DFT results

Formula & Space group & Case & Functional & abs(ΔE_RPA) relative to the half-Heusler phase [meV atom⁻¹] \\
\hline
NaCdAs & P4/nmm & type: half-Heusler & derived from the RPA on a second structure type (on r2SCAN's orbitals) & 29 \\